| Formula | Case | Functional | Remark | Result |
|---|---|---|---|---|
| interstitial C at the (101) twin boundary in NiSi with the MnP structure | ground-state interstitial site, Γ = 1/1.01 atoms/nm² | r2SCAN | not checked against measurements | E_seg relative to a bulk NiSi interstitial site (negative = bound) -1.35 eV |
| interstitial N at the coincidence interface of Pnma NiSi(010) with Ta-terminated WC-type TaN(0001) | solute coverage 1 atom per 1.42 nm², 5:19 coincidence cell, 7.4° rotation, TaN strained 3.5% and -3% | PBEsol | not checked against measurements; an idealized interface, with no sites tried inside the TaN | segregation energy at the most stable site, relative to an interstitial site in bulk NiSi (negative = favourable) -2.83 eV |
| interstitial C at the coincidence interface of Pnma NiSi(010) with two sheets of graphene | a single solute atom per 1.13 nm², 4:21 in-plane cell ratio, misoriented by 12.6°, graphene strained 2.4%/1% | RPBE+D4 | not checked against measurements; an idealized interface, with no sites tried inside the graphene | segregation energy at the most stable site, relative to an interstitial site in bulk NiSi (negative = favourable) -2.61 eV |